Formula, Space group, System, Method, Remark, Result
wurtzite GaN, P63mc, "Be on Ga's site next to interstitial H, charge 0, C3v symmetry, local vibrational mode: the 3rd highest of 5, in a phonon gap", RPBE at r2SCAN's lattice, "its lab check passed, but had no case like this", harmonic wavenumber 518 cm-1
otherwise hydrogen-covered silicon (110) face, -, "band of the Si-Si stretch of SiH2 bonded to two Si (mixed with the Si-Si stretch of SiH3 bonded to Si; motion of the slab's own bonds; one mode per cell) at the reacting site after the step Si2H6(g) → Si2H5* + H* (at two bonded surface atoms (bare Si and bare Si)), 1.3 nm² supercell", r2SCAN+rVV10, the product may have lower forms, harmonic wavenumber 487 cm-1; harmonic wavenumber with D in place of H 466 cm-1